Calculated properties

TiPtO4 (I41md, no. 109) was studied in SevenNet-l3i5 (machine-learned potential) (remark: without LO-TO splitting), where its top optical phonon equals 757 cm-1.
Pt3Au6ZnHg2 (Cmm2, no. 35) (-1% (100) biaxial strain) was studied in PET-OMat-S (machine-learned potential), where its volume equals 17.6 Å³/atom.
Within r2SCAN meta-GGA, LaHf2Cd3In6 (C2/m, no. 12) (constrained to the LaHf2Zn3In6 lattice) is found to have a density of states within about 0.4 eV of the Fermi level of 0.317 states/eV per atom.
Within EAM (force field), Co2FeAl (Fm-3m, no. 225) (-2.4% axial strain in the [001] direction) (remark: without LO-TO splitting) is found to have a top optical phonon of 343 cm-1.
Within HISS, Fr2KYI6 (Fm-3m, no. 225) is found to have a theoretical band gap of 4.77 eV.
Within PET-OMat-S (machine-learned potential), Pb5C4Ge (I-4m2, no. 119) (+0.5% (001) biaxial strain) (remark: without LO-TO splitting) is found to have a top optical phonon of 486 cm-1.
Within HSE06 hybrid DFT, Hf3VC4 (Pmmm) (remark: doubtful: it includes the strain energy of another functional's geometry) is found to have an energy of formation of -0.81 eV/atom.
Within mBJ, Ga2Al2BP5 (R3m) is found to have a mean electron mass of 0.27 m_e.
Within SCAN0, IrAsTe (Pmn21, no. 31) (+2% (100) biaxial strain) is found to have an energy relative to the unstrained cell of 15.18 meV/atom and a mean in-plane stress, positive in tension of 6.250 GPa.
Within DFT (PBEsol), TiNb4 (Fmmm, no. 69) is found to have a volume of 17.3 Å³/atom.
Within PET-MAD-S 1.6 (machine-learned potential), K2InLiTeSe (I212121, no. 24) is found to have a lowest optical phonon at the zone centre (negative if imaginary) of -112.5 cm⁻¹.
SnMoTe4 (Pmmn, no. 59) was studied in DFT-LDA, where its density of states within about 0.4 eV of the Fermi level equals 0.618 states/eV per atom.
Within r2SCAN meta-GGA, Sr2ZrTiO6 (C2/m, no. 12) is found to have a shortest distance from Sr to its first shell of neighbours of 2.539 Å and a longest distance from Sr to its first shell of neighbours of 2.654 Å.
AlSnSbTe4 (R3m, no. 160) was studied in optB88-vdW, where its theoretical band gap equals 0.00 eV.
La2MgZnN (P4/mmm, no. 123) (under 3 GPa pressure) was studied in DFT-LDA, where its lowest optical phonon at the zone centre (negative if imaginary) equals 46.47 cm⁻¹.
Mg5HgO6 (P-6m2, no. 187) was studied in HSE06 hybrid DFT, where its onset of strong absorption (10 per μm) equals 5.702 eV, its reflectance at 589 nm equals 6.909 %, its refractive index at 589 nm equals 1.702, its extinction coefficient at 589 nm equals 0.113, its refractive index at 193 nm equals 1.837 and its extinction coefficient at 193 nm equals 0.284.
Within HSE06+D3, H2HgNCl (Pmma, no. 51) is found to have a theoretical band gap of 3.87 eV.
RuCuAl4 (R-3m, no. 166) was studied in DFT (PBEsol) (remark: without LO-TO splitting), where its top optical phonon equals 315 cm-1.
LiScAuGa (F-43m, no. 216) was studied in DFT-LDA, where its volume equals 15.5 Å³/atom.
Ni3Sn-type Ti3In was studied in HSE03, where its density of states within about 0.2 eV of the Fermi level equals 0.611 states/eV per atom.
InGa2Al2As5 (Imm2) was studied in r2SCAN meta-GGA, where its theoretical smallest direct gap equals 1.178 eV.
K2CdGeS4 (I-4, no. 82) was studied in DFT (PBEsol), where its elastic constant C44 equals 12.15 GPa.
Within r²SCAN+rVV10, SrCa3P2 (R-3m, no. 166) is found to have a theoretical band gap of 0.00 eV.
Within DFT (PBEsol), Hf3VP4 (P3m1, no. 156) is found to have a volume of 16.5 Å³/atom.